Calculated properties

Compound & System & Functional & Remark & Gibbs energy of reaction at 25 °C [kJ/mol] & Electronic energy of reaction [kJ/mol] \\
\hline
aqueous reaction HF + H8N4Si2 (SMILES N[Si]1(N)N[SiH2]N1) → SiF(NH2)2(NHSiH2NH2) & in pure water, 1 M undissociated molecules, continuum solvation only & ωB97M-V/SMD//B3LYP-D4 & checked against only a few measurements; the continuum hydrates HF too weakly & -131.6 & -168.6 \\
reaction H₃PO₄ + Si(OH)₂(OSiH₃)₂ → Si(OH)₂(OSiH₃)(OP(O)(OH)₂) + SiH₃(OH) in aqueous solution & in pure water, 1 M undissociated molecules, continuum solvation only & ωB97M-V/SMD//B3LYP-D4 & checked against only a few measurements & 14.0 & 4.5 \\